Computed values

trigonal Ti3Ta3Al2C4 (P-3m1, trigonal), (0001) plane strained biaxially by +2.4%, remaining dimensions unchanged; MACE-MPA-0 (machine-learned potential); strain energy per atom: 21.32 meV atom⁻¹; average in-plane normal stress (+ tensile, − compressive): 10.32 GPa
In2AsSb (R3m), +1% uniaxial strain along [1-100]; DFT (PBE); strain energy per atom: 0.450 meV atom⁻¹; uniaxial stress σ (positive in tension): 0.476 GPa
tetragonal HfSiO4 (I-4m2, tetragonal), -1.5% (001) biaxial strain; SevenNet-l3i5 (machine-learned potential); strain energy per atom: 4.701 meV atom⁻¹; average in-plane normal stress (+ tensile, − compressive): -4.393 GPa
B3 ZnO, +1.6% strain applied along the [111] axis; DFT (PBE); strain energy per atom: 1.364 meV atom⁻¹; uniaxial stress σ (positive in tension): 2.733 GPa
GaAl2PAs2 (P3m1), -3.6% biaxial strain in the (0001) plane; DFT (PBEsol); strain energy per atom: 32.23 meV atom⁻¹; average in-plane normal stress (+ tensile, − compressive): -6.831 GPa
monoclinic HgZn3S4 (Pm, monoclinic), +1% (010) biaxial strain; DFT (PBEsol); strain energy per atom: 1.586 meV atom⁻¹; average in-plane normal stress (+ tensile, − compressive): 1.233 GPa
monoclinic ZrNbMo2N4 (P2/m, monoclinic), +0.75% (001) biaxial strain; PET-OMat-S (machine-learned potential); strain energy per atom: 1.902 meV atom⁻¹; average in-plane normal stress (+ tensile, − compressive): 3.649 GPa
hexagonal TiMoS4 (P-6m2, hexagonal), +2.25% shear deformation between [11-20] and [1-100]; r²SCAN+D3(BJ); strain energy per atom: 1.880 meV atom⁻¹; shear stress τ: 1.486 GPa
orthorhombic HfZr2Ti2N5 (Immm, orthorhombic), +0.5% (001) biaxial strain; PET-OMat-S (machine-learned potential); strain energy per atom: 0.787 meV atom⁻¹; average in-plane normal stress (+ tensile, − compressive): 2.257 GPa
monoclinic Zn5S3Se2 (Cm, monoclinic), +1% strain applied along the [001] axis; Stillinger-Weber (force field); strain energy per atom: 0.633 meV atom⁻¹; uniaxial stress σ (positive in tension): 1.004 GPa
orthorhombic KSn3P3 (Pnma, orthorhombic), -3.6% strain applied along the [010] axis; DFT (PBE) (remark: doubtful); strain energy per atom: 8.114 meV atom⁻¹
tetragonal Ni5Au3 (I4/mmm, tetragonal), -1% (110) biaxial strain; EAM (force field); strain energy per atom: 1.072 meV atom⁻¹; average in-plane normal stress (+ tensile, − compressive): -1.338 GPa
orthorhombic Sc2InN3 (Immm, orthorhombic), +1.2% (001) biaxial strain; DFT (PBEsol); strain energy per atom: 4.229 meV atom⁻¹; average in-plane normal stress (+ tensile, − compressive): 4.997 GPa
rhombohedral Ta8C5 (R-3m, rhombohedral), -1.5% strain applied along the [0001] axis; MACE-MPA-0 (machine-learned potential); strain energy per atom: 3.012 meV atom⁻¹; uniaxial stress σ (positive in tension): -4.964 GPa
MoSTe, 2D sheet, biaxially strained in plane by +1%; PET-OMat-S (machine-learned potential); strain energy per atom: 2.691 meV atom⁻¹; avg. in-plane σ_2D (tension > 0): 1.290 N/m
orthorhombic KCu2TaSe4 (Ama2, orthorhombic), +2% (010) biaxial strain; PET-MAD-S 1.6 (machine-learned potential); strain energy per atom: 3.152 meV atom⁻¹; average in-plane normal stress (+ tensile, − compressive): 0.904 GPa
orthorhombic tridymite (SiO2) (C222_1, orthorhombic), +2.4% strain applied along the [100] axis; Tersoff (force field); strain energy per atom: 2.042 meV atom⁻¹; uniaxial stress σ (positive in tension): 1.753 GPa
orthorhombic BaPd2SbBi (Pmm2, orthorhombic), (001) plane strained biaxially by +2.4%, remaining dimensions unchanged; SevenNet-0 (machine-learned potential); strain energy per atom: 13.24 meV atom⁻¹; average in-plane normal stress (+ tensile, − compressive): 3.286 GPa
TiTaRuCo5 (Pmm2), +2% biaxial strain in the (100) plane, other dimensions held; MACE-MPA-0 (machine-learned potential); strain energy per atom: 14.18 meV atom⁻¹; average in-plane normal stress (+ tensile, − compressive): 8.765 GPa
Ge3Si (P63mc), +4.5% shear strain between [0001] and [1-100]; DFT (PBEsol); strain energy per atom: 6.012 meV atom⁻¹; shear stress τ: 1.929 GPa
BiSbSe2Te, 2D sheet, biaxially strained in plane by +2.25%; DFT (PBEsol); strain energy per atom: 7.286 meV atom⁻¹; avg. in-plane σ_2D (tension > 0): 1.695 N/m
monoclinic GaAl3N4 (Cm, monoclinic), (001) plane strained biaxially by -1.5%, remaining dimensions unchanged; PET-OMAD-S (machine-learned potential); strain energy per atom: 6.985 meV atom⁻¹; average in-plane normal stress (+ tensile, − compressive): -7.204 GPa
trigonal In3Al3N5P (P3m1, trigonal), -0.75% (0001) biaxial strain; DFT (PBEsol); strain energy per atom: 1.329 meV atom⁻¹; average in-plane normal stress (+ tensile, − compressive): -1.804 GPa
NbS2, sheet, +6% biaxial strain in its plane; MACE-MPA-0 (machine-learned potential); strain energy per atom: 67.75 meV atom⁻¹; avg. in-plane σ_2D (tension > 0): 5.377 N/m